Relaxed structures from a DFT study of these cases:
- the reaction Sn(SCH3)* + F* + CH3SH(g) → Sn(SCH3)2* + HF(g) at a top Sn atom (originally bonded to 6 F) on SnF4(001)
- the reaction Sn(SCH3)2* + 2 F* → Sn vacancy + SnF2(SCH3)2(g) at a top Sn atom (originally bonded to 6 F) on SnF4(001)
- the reaction Sn* + 4 F* → Sn vacancy + SnF4(g) at a top Sn atom (originally bonded to 6 F) on SnF4(001)
- the reaction Sn* + 4 F* + 2 CH3SH(g) → Sn vacancy + SnF2(SCH3)2(g) + 2 HF(g) at a top Sn atom (originally bonded to 6 F) on SnF4(001)
- the etch reaction SnF4(s) + 2 CH3SH(g) → SnF2(SCH3)2(g) + 2 HF(g) of bulk SnF4 (I4/mmm)
- a top Sn atom (originally bonded to 6 F) carrying 1 SCH3 (the surface has 1 F fewer) on SnF4(001)
- a top Sn atom (originally bonded to 6 F) carrying 2 SCH3 (the surface has 2 F fewer) on SnF4(001)

They can include metastable forms and reference structures, such as a clean host or a free molecule. Learned potentials proposed many of the starting structures, and made any amorphous part.

A molecule (2 C, 2 F, 6 H, 2 S and 1 Sn atoms), relaxed in r2SCAN+rVV10:
13
pbc="F F F"
Sn 0.244 -0.074 0.171
F -0.876 -1.164 -0.948
F -0.651 1.599 -0.137
S -0.087 -0.834 2.382
C -1.887 -1.156 2.246
H -2.164 -1.625 3.188
H -2.439 -0.227 2.13
H -2.1 -1.836 1.426
S 2.41 0.156 -0.743
C 1.935 1.145 -2.211
H 2.874 1.414 -2.69
H 1.335 0.555 -2.899
H 1.406 2.048 -1.918
